First-principles data

Within r2SCAN+U, Ra3MnTa2O9 (space group P-3m1) is found to have an electron density-of-states effective mass of 1.2 m_0, an effective density of states for electrons at room temperature of 3.5e+19 per cm³, a separation between the lowest conduction band and the next one of the same spin of 0.11 eV, an effective mass of a hole (m*_h) of 1.7 m_0, a hole DOS effective mass of 6.2 m_0 and a VB effective density of states at room temperature of 3.9e+20 per cm³.
Within r2SCAN+rVV10, NaPb2InCl6 (space group R3) is found to have an electron density-of-states effective mass of 7.0 m_0, an effective density of states for electrons at room temperature of 4.7e+20 per cm³, an energy offset of the second conduction band from the first of 0.48 eV, an effective mass of a hole (m*_h) of 3.2 m_0, a hole DOS effective mass of 3.2 m_0 and a VB effective density of states at room temperature of 1.5e+20 per cm³.
Bi2Sn2S5 (space group P-3m1) was studied in r2SCAN+rVV10, where its electron density-of-states effective mass equals 0.53 m_0, its effective density of states for electrons at room temperature equals 9.8e+18 per cm³, its energy offset of the second conduction band from the first equals 0.77 eV, its effective mass of a hole (m*_h) equals 0.57 m_0, its hole DOS effective mass equals 2.2 m_0 and its VB effective density of states at room temperature equals 8.1e+19 per cm³.
PuTl3Na2O6 (space group C2/m) was studied in DFT-r2SCAN, where its electron density-of-states effective mass equals 2.6 m_0, its effective density of states for electrons at room temperature equals 1e+20 per cm³, its separation between the lowest conduction band and the next one of the same spin equals 0.07 eV, its effective mass of a hole (m*_h) equals 0.96 m_0, its hole DOS effective mass equals 0.95 m_0 and its VB effective density of states at room temperature equals 2.3e+19 per cm³.
Within r2SCAN+rVV10, MgAgKCl4 (space group P21/m) is found to have an electron density-of-states effective mass of 0.46 m_0, an effective density of states for electrons at room temperature of 7.7e+18 per cm³, an energy offset of the second conduction band from the first of 1.20 eV, an effective mass of a hole (m*_h) of 8.2 m_0, a hole DOS effective mass of 8.9 m_0 and a VB effective density of states at room temperature of 6.6e+20 per cm³.
C8H10Br2N6O2Zn (space group P-1) was studied in r2SCAN+rVV10, where its electron density-of-states effective mass equals 9.1 m_0, its effective density of states for electrons at room temperature equals 6.9e+20 per cm³, its energy offset of the second conduction band from the first equals 0.00 eV, its effective mass of a hole (m*_h) equals 10 m_0, its hole DOS effective mass equals 8.2 m_0 and its VB effective density of states at room temperature equals 5.9e+20 per cm³.
WNb2NaO8 (space group P-1) was studied in r2SCAN+U, where its electron density-of-states effective mass equals 1.3 m_0, its effective density of states for electrons at room temperature equals 3.9e+19 per cm³, its separation between the lowest conduction band and the next one of the same spin equals 0.32 eV, its effective mass of a hole (m*_h) equals 2.5 m_0, its hole DOS effective mass equals 5.3 m_0 and its VB effective density of states at room temperature equals 3e+20 per cm³.
Within DFT-r2SCAN, Cu2S (space group Pn-3m) is found to have an electron density-of-states effective mass of 0.47 m_0, an effective density of states for electrons at room temperature of 8e+18 per cm³, an energy offset of the second conduction band from the first of 0.00 eV, an effective mass of a hole (m*_h) of 2.6 m_0, a hole DOS effective mass of 6.3 m_0 and a VB effective density of states at room temperature of 4e+20 per cm³. In the lab, Cu2S (P21/c) shows a hole mass of 1.7 m_e (approximate, p-type bulk).